Computed values

Formula, Space group, Theory, Remark, Result
Hf2Ta2Ir, I4/mmm, r2SCAN, -, Ta quadrupolar coupling constant C_Q (absolute value) 1492 MHz; highest-frequency Ta NQR line 320 MHz
TiRu6Ga5, Cmmm, r2SCAN, "metallic, and in good metals electrons carry most of the heat", K/μ 2.16; v_l 6.02 km/s; S-wave velocity V_S 3.22 km/s; mean sound speed 3.60 km/s; Debye temperature 448 K; κ_min 1.2 W/m·K
SrCuAgSb2, I-4m2, r2SCAN+rVV10, -, Fermi-level density of states 0.38 per eV per atom
Sc4GaSe2S, P2/m, r2SCAN, -, "L* (CIELAB colour) 69; a* coordinate in CIELAB color space 1; CIE b* 7; CIE 1976 a,b chroma 7"
CaLa4N4, I4/m, r2SCAN, -, σ_abs/V for a small spherical nanoparticle in water at λ = 400–700 nm 9.2 μm²/μm³; σ_abs/V for a small spherical nanoparticle in water at λ = 700–1350 nm 12 μm²/μm³
Y2Sc3Ga4, P21/c, r2SCAN, -, ΔE_f -0.72 eV per atom
ordered Hg0.5Cd0.5Te, P3m1, r2SCAN+rVV10, -, E(VB) − E(VB−1) 0.00 eV
RbV5Te8, C2/m, r2SCAN+rVV10, -, electric field gradient V_zz at Rb 3.64 ×10²¹ V/m²; EFG asymmetry (Rb) 0.17; Rb quadrupolar coupling constant C_Q (absolute value) 11.8 MHz; highest-frequency Rb NQR line 5.91 MHz
CaLa2Rh4Sn3, P-4m2, r2SCAN, -, electric field gradient V_zz at Ca 3.01 ×10²¹ V/m²; EFG asymmetry (Ca) 0.00; Ca quadrupolar coupling constant C_Q (absolute value) 2.97 MHz; highest-frequency Ca NQR line 0.637 MHz; electric field gradient V_zz at La -5.89 ×10²¹ V/m²; EFG asymmetry (La) 0.70
HfPt12Sn3, P4/mmm, r2SCAN, -, DOS at E_F with SOC 0.30 per eV per atom
K7BaY2B15O30, R32, r2SCAN + SOC, -, r²SCAN bandgap including SOC 5.02 eV
Mg2CoRuP2, Ibam, r2SCAN, -, average volume per atom 14.7 Å³ per atom
BaSr2In2Sb4, C2/m, HSE06, -, calculated energy gap 0.00 eV
KCu2InCl6, R-3, r2SCAN+rVV10, -, average QTAIM atomic volume of K 20.8 Å³; average QTAIM atomic volume of Cu 17.4 Å³; average QTAIM atomic volume of In 13.9 Å³; average QTAIM atomic volume of Cl 31.0 Å³
LiV6O13, C2/m, r2SCAN+U, -, "ε″ (interband, 3 eV) 1.6; ε″ (interband, 5 eV) 6.4"
Co4Pd3, I4/mmm, r2SCAN, -, stiffness matrix element C11 356 GPa; stiffness matrix element C12 95.5 GPa; stiffness matrix element C13 155 GPa; stiffness matrix element C33 231 GPa; stiffness matrix element C44 111 GPa; stiffness matrix element C66 51.8 GPa
ScIr2Zn, P4/mmm, r2SCAN, -, average volume per atom 14.9 Å³ per atom
ZrFeIn5, P4/mmm, r2SCAN, -, electric field gradient V_zz at Zr -1.56 ×10²¹ V/m²; EFG asymmetry (Zr) 0.00; Zr quadrupolar coupling constant C_Q (absolute value) 6.65 MHz; highest-frequency Zr NQR line 2.00 MHz; electric field gradient V_zz at Fe 1.37 ×10²¹ V/m²; EFG asymmetry (Fe) 0.00
RbCoNpSe3, P21/m, r2SCAN+rVV10, -, average volume per atom 29.0 Å³ per atom
Cs2KHgBr5, Cmc21, r2SCAN+rVV10, -, average QTAIM atomic volume of Cs 38.6 Å³; average QTAIM atomic volume of K 22.0 Å³; average QTAIM atomic volume of Hg 24.6 Å³; average QTAIM atomic volume of Br 42.1 Å³
C14H12CdN8S2, P-1, r2SCAN+rVV10, -, "m*_DOS,h 15 m0; effective valence band density of states (300 K) 1.5e+21 cm^-3; E(VB) − E(VB−1) 0.13 eV"
Cu2ZrTe3, P21/m, r2SCAN+rVV10, -, average volume per atom 25.9 Å³ per atom
YAg6Zn6, Immm, r2SCAN, -, "ε″ (interband, 0.5 eV) 134; ε″ (interband, 0.75 eV) 79; ε″ (interband, 1 eV) 60; ε″ (interband, 1.25 eV) 33; ε″ (interband, 1.5 eV) 20; ε″ (interband, 2 eV) 13"
calcium ferrite-type MgAl2O4, Pnma, r2SCAN shifted to the HSE06 gap, -, direct optical absorption onset E_onset at 1 μm⁻¹ 7.26 eV; calculated optical absorption onset relative to E_g 0.12 eV; direct optical absorption onset E_onset at 10 μm⁻¹ 7.89 eV; direct absorption coefficient at 589 nm 0.00 per μm; ideal solar cell efficiency for a 0.5 μm thick absorber with direct absorption only 0.0 %